First-principles data

Formula; Space group; Case; Theory; Remark; Highest optical phonon frequency at Γ [cm-1]
Ge5Si3; P3m1; -1.6% uniaxial strain along [11-20]; CHGNet 0.3.0 (machine-learned potential); without LO-TO splitting; 385
MgZnTe₂; P3m1, trigonal; -; DFT-PBEsol; without LO-TO splitting; 285
MgGeNBi; P3m1, trigonal; -; MACE-MPA-0 (machine-learned potential); without LO-TO splitting; 611
ThTiB₄; Cmmm, orthorhombic; -; PET-MAD-S 1.6 (machine-learned potential); without LO-TO splitting; 853
BaSb₂; P6/mmm, hexagonal; -; PBE+D3; without LO-TO splitting; 95
TlNaCl2; R-3m; -; PET-OMAD-S (machine-learned potential); without LO-TO splitting; 166
fluorite-type CoSi₂; Fm-3m, cubic; +3% uniaxial deformation along [110]; MACE-MPA-0 (machine-learned potential); without LO-TO splitting; 335
GaAlAsSb; P3m1, trigonal; (0001) biaxial strain, ε = -1.6%; PET-OMat-S (machine-learned potential); without LO-TO splitting; 327
Zr₃Sn₃N₈; R-3m, rhombohedral; -; PET-OMat-S (machine-learned potential); without LO-TO splitting; 750
CdZnSe2; R3m; -; DFT-PBE; without LO-TO splitting; 199
Sb₂Se₂Te; -; free-standing 2D crystal, under an in-plane biaxial strain of +4.5%; DFT-PBE; without LO-TO splitting; 170
Mo2S3Se; P3m1; -; MACE-MPA-0+D3(BJ) (machine-learned potential); without LO-TO splitting; 479